Calculated properties

Q: What does HSE06 (partly with r²SCAN force constants) + T-matrix and Boltzmann transport give for P_i in 4H-carborundum [P63mc, No. 186] (4H polytype, charge +1, no free-carrier scattering, 1e20 defects/cm³, averaged over directions) (remark: the same calculation in r2SCAN missed its lab check on dopants that give free carriers; the defect's scattering is probably a little low; from a small supercell, whose images affect the defect strongly)?
A: The reduction in lattice thermal conductivity at 300 K is 66 % and the increase in inverse thermal conductivity at 300 K is 4.1 m K/kW.